NH4VBP2O8(OH) in P21/c; r²SCAN+U; largest spin moment within a sphere: 1.54 μB; mean spin splitting in the top 1 eV of filled states: 0.001 eV; mean spin splitting in the bottom 1 eV of empty states: 0.00 eV; best other order less best altermagnet: 0.0 meV per magnetic atom
tetragonal V2Pd9Ag intermetallic in P4/mmm; DFT-r2SCAN; largest spin moment within a sphere: 1.59 μB
tetragonal SrCuF4 (strontium copper fluoride) in I4_1/a; r²SCAN+U; largest spin moment within a sphere: 0.80 μB
triclinic Sr2Cu(HSeO3)2(SeO3)2 in P-1; r²SCAN+U; largest spin moment within a sphere: 0.70 μB
triclinic Sr3CaNi2W2O12 in P1; r²SCAN+U; largest spin moment within a sphere: 1.71 μB
Na3Zn2RhO6 in C2/m; DFT-r2SCAN; largest spin moment within a sphere: 0.86 μB
tetragonal Ti4TaZn5 intermetallic in P4/mmm; DFT-r2SCAN; largest spin moment within a sphere: 0.76 μB
orthorhombic KMnScTe3 (potassium manganese scandium telluride) in Cmcm; r²SCAN+rVV10; largest spin moment within a sphere: 4.17 μB
monoclinic Li2Mn(SO4)2·2H2O in P2_1/c; r²SCAN+U+rVV10; largest spin moment within a sphere: 4.28 μB; best other order less best altermagnet: -1.8 meV per magnetic atom
monoclinic LaMnAl11 intermetallic in C2/m; DFT-r2SCAN; largest spin moment within a sphere: 2.76 μB
monoclinic Cu3O2(BO3) in P2_1/c; DFT-r2SCAN; largest spin moment within a sphere: 0.59 μB; mean spin splitting in the top 1 eV of filled states: 0.028 eV; mean spin splitting in the bottom 1 eV of empty states: 0.017 eV; best other order less best altermagnet: 2.3 meV per magnetic atom
monoclinic Mn2CrSe3S in Cm; DFT-r2SCAN; largest spin moment within a sphere: 4.08 μB